DFT results

crystal & theory & remark & ΔE$_{diss}$(0 K) [eV] \\
\hline
the gas-phase dissociation MoEtCl3 → MoCl3 + C2H5 & ωB97M-V//ωB97X-D3(BJ) & not checked against measurements & 2.13 \\
unimolecular gas-phase decomposition of GeH(OH)$_3$ to GeH(OH)$_2$ + OH & r²SCAN-D4//ωB97X-D3(BJ) & not checked against measurements & 4.30 \\
gas-phase dissociation GaH3(NMe3) → GaH2(NMe3) + H & CCSD(T)//ωB97X-D3(BJ) & not checked against measurements & 3.59 \\
gas-phase dissociation BHEt2 → BEt2 + H & PBE0-D3(BJ)//ωB97X-D3(BJ) & not checked against measurements & 4.21 \\
cleavage of the OsF$_5$–F bond in gas-phase OsF$_6$ & r²SCAN-D4//ωB97X-D3(BJ) & not checked against measurements & 3.96 \\
cleavage of the CoO–O bond in gas-phase CoO$_2$ & ωB97M-V//ωB97X-D3(BJ) & not checked against measurements; a ground state's spin is unsure; spin-contaminated & 3.32 \\
the gas-phase dissociation Si(NH2)(OMe)2 → Si(OMe)2 + NH2 & r²SCAN-D4//ωB97X-D3(BJ) & not checked against measurements & 2.57 \\
gas-phase dissociation AuMe(CO) → Au(CO) + CH3 & CCSD(T)//ωB97X-D3(BJ) & not checked against measurements & 3.49 \\
unimolecular gas-phase decomposition of YH$_2$(NH$_2$) to YH$_2$ + NH$_2$ & B2GP-PLYP-D3(BJ)//ωB97X-D3(BJ) & not checked against measurements & 4.35 \\
the gas-phase dissociation HfCp2(OH)2 → HfCp(OH)2 + Cp & r²SCAN-D4//ωB97X-D3(BJ) & not checked against measurements & 3.51 \\
reaction RuHCl3(g) → RuCl3(g) + H(g) & CCSD(T)//ωB97X-D3(BJ) & not checked against measurements; some of this molecule's thresholds have a large triples correction; a ground state's spin is unsure & 2.38 \\
gas-phase dissociation Si(NH2)(NMe2)2 → Si(NMe2)2 + NH2 & PBE0-D3(BJ)//ωB97X-D3(BJ) & not checked against measurements & 2.58 \\
cleavage of the HfO–I bond in gas-phase HfOI & PBE0-D3(BJ)//ωB97X-D3(BJ) & not checked against measurements & 2.99 \\
gas-phase dissociation BCl2(OEt) → BCl(OEt) + Cl & r²SCAN-D4//ωB97X-D3(BJ) & not checked against measurements & 5.02 \\
cleavage of the OsOF–F bond in gas-phase OsOF$_2$ & r²SCAN-D4//ωB97X-D3(BJ) & not checked against measurements & 5.18 \\
the gas-phase dissociation AlF → Al + F & r²SCAN-D4//ωB97X-D3(BJ) & not checked against measurements & 6.82 \\
cleavage of the GaFCl–Cl bond in gas-phase GaFCl$_2$ & B2GP-PLYP-D3(BJ)//ωB97X-D3(BJ) & not checked against measurements & 4.09 \\
cleavage of the TiCl$_2$(NH$_3$)–Cl bond in gas-phase TiCl$_3$(NH$_3$) & CCSD(T)//ωB97X-D3(BJ) & not checked against measurements; some of this molecule's thresholds have a large triples correction & 4.58 \\
gas-phase dissociation GaH2(SMe) → GaH2 + SMe & PBE0-D3(BJ)//ωB97X-D3(BJ) & not checked against measurements & 3.48 \\
the gas-phase dissociation Mg(OMe)2 → Mg(OMe) + OCH3 & CCSD(T)//ωB97X-D3(BJ) & not checked against measurements & 4.17 \\
gas-phase dissociation furan → C4H3O (SMILES [c]1ccoc1) + H & PBE0-D3(BJ)//ωB97X-D3(BJ) & not checked against measurements & 4.99 \\
gas-phase dissociation AlCpH2 → AlCpH + H & PBE0-D3(BJ)//ωB97X-D3(BJ) & not checked against measurements & 3.15 \\
unimolecular gas-phase decomposition of Ca(O$_2$CH)$_2$ to Ca(O$_2$CH) + O$_2$CH & B2GP-PLYP-D3(BJ)//ωB97X-D3(BJ) & not checked against measurements & 5.91 \\
cleavage of the ZrH$_3$–Cl bond in gas-phase ZrH$_3$Cl & r²SCAN-D4//ωB97X-D3(BJ) & not checked against measurements & 5.30 \\